Crystal; Space group; Functional; Remark; Result
HgSrBaSb2; #36; r²SCAN+rVV10; -; valence-band separation Ev1 − Ev2 0.00 eV
Ir2LaB2; #70; r2SCAN; -; "electric field gradient Vzz at La 11.0 ×10²¹ V/m²; asymmetry parameter of the electric field gradient at La 0.53; La quadrupolar coupling constant CQ (absolute value) 54.8 MHz; frequency of the uppermost La NQR line 11.4 MHz; electric field gradient Vzz at B 1.14 ×10²¹ V/m²; asymmetry parameter of the electric field gradient at B 0.95"
TiRbF5; #74; r²SCAN shifted to the HSE06 gap; -; "static index of refraction (electronic only) 1.49; ε∞ 2.22; 589 nm refractive index 1.50; long-wavelength refractive-index anisotropy 0.086; optical birefringence at 589 nm 0.093; νd 49"
Sc8Co2Sn; C2/m; r2SCAN; -; density of states at the Fermi level with spin-orbit coupling 0.73 per eV per atom
RhMoNbTa; #99; r2SCAN; -; calculated band gap 0.00 eV
Zr5CuIn3; P-62m; r2SCAN; -; bulk modulus 105 GPa
Mn4FeRh5; P4/mmm; r2SCAN; -; "interband contribution to ε2 at 0.5 eV 56; interband contribution to ε2 at 0.75 eV 22; interband contribution to ε2 at 1 eV 16; interband contribution to ε2 at 1.25 eV 23; interband contribution to ε2 at 1.5 eV 29; interband contribution to ε2 at 2 eV 22"
Pt5ScSi; #123; r2SCAN; metallic, and in good metals electrons carry most of the heat; "carrier thermal conductivity at 300 K according to the Wiedemann–Franz law 76 W/m-K; B/G ratio 2.41; vl 4.66 km/s; shear wave velocity 2.41 km/s; average sound velocity 2.70 km/s; θ_Debye 321 K; minimum lattice thermal conductivity 0.84 W/m-K"
Ho3Ru4Si12; Cmce; r2SCAN; -; "plasma energy ħω_p 1.90 eV; r.m.s. Fermi speed 3.35 ×10⁵ m/s; product of electrical resistivity ρ and carrier mean free path λ 49.4 ×10⁻¹⁶ Ω m²; lowest Drude plasma frequency 1.86 eV; maximum plasma frequency 1.92 eV; ρ0λ along the best axis 48.7 ×10⁻¹⁶ Ω m²"
Zr4N; Pm-3m; r2SCAN; -; "L* 78; CIE 1976 a* coordinate 2; color parameter b* 1; C* (CIELAB color) 2"
SnGeSi2; I-42d; r2SCAN; -; "ab-plane effective electron mass 0.21 m0; electron effective mass me* along the c direction 0.72 m0"
BaMg3Cu; Pm-3m; r2SCAN; -; "saturation magnetization 0.076 T; spin polarization at the Fermi level 35 %"
Mn3Ti2Si; #194; r2SCAN; -; "saturation magnetization 0.17 T; spin polarization at the Fermi level 19 %"
ZrCoKS3; #11; r2SCAN; With all its spins parallel, the crystal lies 32 meV per spin above this order in r2SCAN, which is far less than in the model. So its spins don't follow the model, and none of these values can be relied on; asymptotic Curie temperature -337 K
Cu2NiSc8; #12; r2SCAN; metallic, and in good metals electrons carry most of the heat; "B/G ratio 2.06; vl 5.45 km/s; shear wave velocity 2.96 km/s; average sound velocity 3.30 km/s; θ_Debye 361 K; minimum lattice thermal conductivity 0.86 W/m-K"
AlMoP; #107; r2SCAN; -; "average volume of molybdenum atoms by Bader partitioning 18.0 Å^3; average volume of aluminum atoms by Bader partitioning 6.6 Å^3; average volume of phosphorus atoms by Bader partitioning 17.0 Å^3"